H adlayer on the mixed Al/Ru-terminated RuAl(110) surface, in-plane cell area 1.01 nm² | harmonic free energies on rev-vdW-DF2 (remark: not checked against measurements; rough, and ignores reactions) | coverage in equilibrium with 10 Pa of H$_2$ at 200 °C: 7.9 per nm² | coverage in equilibrium with 10 Pa of H$_2$ at 300 °C: 7.9 per nm² | coverage in equilibrium with 10 Pa of H$_2$ at 400 °C: 7.9 per nm²
a-HfO$_2$ with a surface OH coverage of 6.7 per nm², (cyclopentadienyl)tris(dimethylamido)hafnium adsorbed on a full inhibitor layer of butyl(dimethylamino)dimethylsilane (bound by SiMe2(nBu)(NMe2) + H* → SiC6H15* + C2H7N; 2.5 per nm²), in-plane cell area 1.19 nm², pressure of the gas 10 Pa | transition-state theory on optB88-vdW//r2SCAN+rVV10 (remark: not checked against measurements; one patch of a glass that a learned potential made; with estimated vibrations) | log10(equilibrium coverage) of the molecularly adsorbed species at 250 °C, as a fraction of sites and with reactions neglected: -5.8
near-interface V_N, Si$_3$N$_4$ on the polar faces of GaN, Ga-face (0001) GaN/a-Si$_3$N$_4$ interface 1, site 1.5 Å into the Si$_3$N$_4$, bonded to 1 Ga + 2 Si | DFT (r2SCAN) (remark: one site in one model; the defect moves or rebonds away from this site; the same calculation in HSE06 missed its lab check) | Fermi level position above the GaN VBM where the stable charge state changes between +1 and -1: 1.67 eV
elementary step Ir(CH$_3$CH(CH$_2$)CH$_3$)(CO)$_3$* + H* → Ir(CO)$_3$* + CH$_3$CH(CH$_3$)CH$_3$* over IrAl(110) with mixed Al/Ir termination | rev-vdW-DF2 | length of the breaking Ir-C bond in the transition state: 2.36 angstrom | d(C–H) at the transition state for the incipient bond: 1.64 angstrom | ν$_{imag}$ of the transition state (magnitude, slab frozen): 883 cm-1 | Bader charge on the adsorbate in the transition state (net): -1.10 e | ZPVE correction to the forward barrier height: 0.04 eV
CaHfO$_3$ (perovskite), (001) film, 0% biaxial epitaxial strain, Pnma, a$_{pc}$ ≤ b$_{pc}$ | PBEsol on r2SCAN+rVV10 geometries (remark: not checked against measurements; functionals give different space groups) | mean O Born charge Z* parallel to a: -2.69 e | average Born dynamical charge of O along b: -2.64 e | average Born effective charge of O along the c axis: -2.69 e
gaseous SiF2(NH2)2, name: diaminodifluorosilane | binary-encounter-Bethe (BEB) theory on Hartree-Fock orbitals with an ωB97M-V threshold (remark: not checked against measurements) | total EI cross section (100 eV): 8.96 Å² | total EI cross section (200 eV): 7.72 Å² | total EI cross section (500 eV): 4.84 Å² | total EI cross section (1000 eV): 3.01 Å²
CHCHCHCHC adsorbed on Si-terminated ZrSi2(021) (axes c < a < b) | r2SCAN+rVV10//rev-vdW-DF2 (remark: the same calculation in rev-vdW-DF2 missed its lab check) | formation energy referenced to gas-phase CH$_4$ and H$_2$: 6.04 eV
ordered In$_{0.125}$Al$_{0.875}$N (space group #8), Cr-for-In substitution, ordered alloy | hybrid DFT (HSE06) | closest chromium–nitrogen distance, charge state +2: 1.78 angstrom | Cr dopant offset from the lattice site at q = +2: 0.04 angstrom | closest chromium–nitrogen distance, charge state +1: 1.85 angstrom | Cr dopant offset from the lattice site at q = +1: 0.04 angstrom | closest chromium–nitrogen distance, charge state 0: 1.94 angstrom | Cr dopant offset from the lattice site at q = 0: 0.05 angstrom
a-Al$_2$O$_3$ with a surface OH coverage of 7.2 per nm², MoO2Cl2 adsorbed on a full inhibitor layer of phenol (bound by phenol + OH* → C6H5O* + H2O; 3.6 per nm²), A = 1.11 nm² per cell | r2SCAN+rVV10 (remark: not checked against measurements; one patch of a glass that a learned potential made; the slab has a lower form) | adsorption energy for molecular (undissociated) adsorption, negative if favorable: -0.59 eV
intermediate in the aqueous cleavage of the Si-H bond of SiH(GeH3)2-H (a cluster model of SiGe) by F⁻, 3 further explicit waters, etchant at 1 mol/L, associative path; at this point: adduct | B3LYP-D4/C-PCM | interatomic distance r(Si-H) for the bond to the departing group: 1.488 angstrom | length of the new Si-F bond: 1.905 angstrom | angle between the newly formed bond and the leaving-group bond: 87 °
the aqueous reaction HF + SiF3(OGe(OH)3) → SiF4 + Ge(OH)4, undissociated molecules at 1 mol/L in pure water, no explicit solvent | PBE0-D3(BJ)/SMD//B3LYP-D4 (remark: checked against only a few measurements; the continuum hydrates HF too weakly) | reaction Gibbs energy Δ$_r$G at 25 °C: -14.6 kJ mol⁻¹
gas-phase electron-impact dissociative ionization e + LaCl$_3$(NH$_3$) → LaCl$_3$⁺ + NH$_3$ + 2e | PBE0-D3(BJ)//ωB97X-D3(BJ) (remark: not checked against measurements) | minimum energy thermochemically required for the reaction at 0 K: 11.17 eV
polar o-ZrO$_2$ with 3.12% of the cations replaced by Mg and 1.56% of the O sites left vacant as compensation, (111) thin film, in-plane biaxial strain -2%, one Zr$_{31}$MgO$_{63}$ quasirandom supercell, homogeneous ferroelectric switching with the path passing through the tetragonal polymorph | r2SCAN+rVV10 | cell volume per cation at the saddle point: 33.42 Å^3 | calculated band-gap energy (at the transition state): 4.17 eV
a free-standing (110) film of 6 cation layers cut from tetragonal (P42/nmc) Hf0.5Zr0.5O2, indexed on a 3.6 × 3.6 × 5.2 Å cell, Hf and Zr in alternate planes, with 1 × (O replaced by 2 Cl) on each face per 26 Å² cell | r2SCAN+rVV10 (remark: not checked against measurements; the film left that phase as it relaxed, and what it became depends on the search) | eff. coordination no., cation layer 1 from the surface, avg. of both faces: 6.2 | eff. coordination no., cation layer 2 from the surface, avg. of both faces: 6.8 | eff. coordination no., cation layer 3 from the surface, avg. of both faces: 6.8
fcc Cu/ThSi$_2$-type LaSi$_2$ interface with (111)/(100) orientation, stacking from bottom to top, 22:2 coincidence cell, strain ≤ 2.5%, close-packed rows rotated by 12° from one crystal to the next | RPBE (remark: the same calculation in r2SCAN missed its lab check; an idealized interface) | Cu/LaSi$_2$ work of adhesion, Cu lower and LaSi$_2$ upper: 1.45 J/m^2
dissociation of BHN(C(CH$_3$)(NCH$_3$))(CH$_3$)* into BN(C(CH$_3$)(NCH$_3$))(CH$_3$)* and H* on Ru(10-15) | rev-vdW-DF2 (remark: not checked against measurements; a bond is so stretched that an adsorbate may be little more than its pieces) | reaction energy relative to isolated adsorbed species, without coadsorbate interactions: -0.50 eV